Simulation summary

| Compound | Case | Theory | Remark | Result |
|---|---|---|---|---|
| SiCl₂ adsorbed on the amorphous HfO₂ surface carrying 6.7 OH per square nanometre | molecular adsorbate, areal density 0.84 nm⁻² | ωB97M-V//r2SCAN+rVV10 | not checked against measurements; one small patch, and a learned potential made the glass; a bond of the surface opens | adsorption energy E_ads (negative = exothermic) -1.80 eV |
| AlEt3 adsorbed on bare Si(100), with buckled dimers (p(2×2)) | coverage 0.85 per nm², intact | ωB97M-V//r2SCAN+rVV10 | the same calculation in r2SCAN+rVV10 missed its lab check; counts from the monomer, though the vapour can be largely dimers; at best metastable, as a reacted form is lower in r2SCAN+rVV10 | adsorption energy E_ads (negative = exothermic) -1.44 eV |
| Ti(NEtMe)4 adsorbed on hydroxylated α-Al2O3(0001), with 15.3 bridging OH per nm² | molecular adsorbate, areal density 0.73 nm⁻² | RPBE-D3//r2SCAN+rVV10 | not checked against measurements | adsorption energy E_ads (negative = exothermic) -1.12 eV |
| SiMe3(NHSiMe3) adsorbed on amorphous SiO2 with 2.1 OSiMe3 and 2.1 OH per nm² | molecular adsorbate, areal density 0.69 nm⁻² | rev-vdW-DF2//r2SCAN+rVV10 | not checked against measurements; one small patch, and a learned potential made the glass; the surface is metastable, as it has a lower form | adsorption energy E_ads (negative = exothermic) -0.66 eV |
| SiMeCl3 adsorbed on bare anatase TiO2(101) | molecular adsorbate, areal density 0.86 nm⁻² | HSE06-D3//r2SCAN+rVV10 | not checked against measurements; at best metastable, as a reacted form is lower in r2SCAN+rVV10 | adsorption energy E_ads (negative = exothermic) -0.95 eV |
| Ru(0001) with adsorbed BCl₃ and no other surface species or termination layer | molecular adsorbate, areal density 0.99 nm⁻² | rev-vdW-DF2 | the same calculation in r2SCAN+rVV10 missed its lab check; at best metastable, as a reacted form is lower in r2SCAN+rVV10 | adsorption energy E_ads (negative = exothermic) -1.66 eV |
| AlCl3 adsorbed on bare NiO(100) | coverage 0.73 per nm², intact | HSE06-D3//r2SCAN+rVV10 | not checked against measurements; no Hubbard U; counts from the monomer, though the vapour can be largely dimers | adsorption energy E_ads (negative = exothermic) -3.18 eV |
| AlHBr2 adsorbed on Al-terminated γ-TiAl(110) | - | optB88-vdW//rev-vdW-DF2 | the same calculation in rev-vdW-DF2 missed its lab check | E_ads (negative if bound) -2.07 eV; E_f [reference phases: Al(s), HBr(g), H₂(g)] -3.95 eV |
| WCl₅(ads) on β-Si₃N₄(0001), surface termination 6.0 NH₂/nm² + 6.0 NH/nm² | molecular adsorbate, areal density 0.67 nm⁻² | r2SCAN+rVV10 | not checked against measurements | adsorption energy E_ads (negative = exothermic) -1.59 eV |
| BuSH adsorbed on bare RuAl(110) | molecular adsorbate, areal density 1.00 nm⁻² | rev-vdW-DF2 | the same calculation in r2SCAN+rVV10 missed its lab check; at best metastable, as a reacted form is lower in r2SCAN+rVV10 | adsorption energy E_ads (negative = exothermic) -1.75 eV |
| (CH₃)₃CNH₂ on Mo(321) | - | r2SCAN+rVV10//rev-vdW-DF2 | the same calculation in rev-vdW-DF2 missed its lab check | E_ads (negative if bound) -1.77 eV; formation energy referenced to gas-phase CH₄, NH₃ and H₂ 1.16 eV |
| SiI3N(C(CH3)(NCH(CH3)2))(CH(CH3)2) adsorbed on Co/Si-terminated CoSi(100) | - | optB88-vdW//rev-vdW-DF2 | the same calculation in rev-vdW-DF2 missed its lab check; an adsorbate has partly split; a lower, chelated state may have been missed | E_ads (negative if bound) -2.62 eV; E_form relative to CH₄, NH₃, SiH₄, HI and H₂ gases 1.29 eV |
| atomic N adsorbed on W(110), with half a layer of O in threefold hollows (2×1) | 0.88/nm² coverage | vdW-DF2 | not checked against measurements; a bond of the surface opens | adsorption energy E_ads (negative = exothermic) -5.91 eV; adsorption energy relative to ½ N₂ -0.80 eV |
| C₂H₄_ad on N-term. ε-TaN(10-11) | - | RPBE//rev-vdW-DF2 | the same calculation in rev-vdW-DF2 missed its lab check | E_ads (negative if bound) -1.30 eV; formation energy w.r.t. CH₄(g) + H₂(g) 1.13 eV |
| SiHCl₃ adsorbate on the silicon-terminated (111) face of TiSi₂ in the C54 structure | - | rev-vdW-DF2 | this method missed its lab check; an adsorbed state has a lower form, perhaps behind a barrier; a pose with a barely broken bond is lower; some starts fell apart, so it may be short-lived | E_ads (negative if bound) -0.37 eV; formation energy referenced to gas-phase HCl, SiH₄ and H₂ -2.79 eV |
| Rh(acac)(CO)2 adsorbed on Rh(111) precovered with 23.5 B per nm² | 1.57 nm² cell, acac: acetylacetonate | r2SCAN+rVV10//rev-vdW-DF2 | the same calculation in rev-vdW-DF2 missed its lab check on clean surfaces; the surface itself rearranges; the layer has a lower arrangement that the search missed; the search may have missed a lower arrangement of the layer; the slab's lower magnetic state isn't used | E_ads (negative if bound) -4.03 eV; change in E_ads with respect to the pristine surface (positive = less strongly bound) -0.08 eV |
| MeSH adsorbed on Ir(111), with a quarter layer of O in fcc hollows (2×2) | molecular adsorbate, areal density 0.98 nm⁻² | vdW-DF2 | not checked against measurements | adsorption energy E_ads (negative = exothermic) -1.11 eV |
| CF₃COOH on unpassivated TiN(100) | molecular adsorbate, areal density 0.86 nm⁻² | r2SCAN+rVV10 | this method missed its lab check; at best metastable, as a reacted form is lower in r2SCAN+rVV10 | adsorption energy E_ads (negative = exothermic) -1.86 eV |
| AlH(CH3)Cl adsorbed on Al/Rh-terminated RhAl(110) | - | r2SCAN+rVV10//rev-vdW-DF2 | the same calculation in rev-vdW-DF2 missed its lab check | E_ads (negative if bound) -2.97 eV; formation energy taking Al(s), CH₄(g), HCl(g) and H₂(g) as the reference states -2.92 eV |
| octafluorocyclobutane adsorbed on a free monolayer of MoS2 | molecular adsorbate, areal density 0.72 nm⁻² | rev-vdW-DF2//r2SCAN+rVV10 | not checked against measurements | adsorption energy E_ads (negative = exothermic) -0.27 eV |